| Compound | Symmetry | Functional | Volume [Å³ per atom] |
|---|---|---|---|
| orthorhombic BaRu2Ge2 | No. 70 | r²SCAN | 22 |
| tetragonal LaY2PdAg2 | No. 123 | r²SCAN | 24 |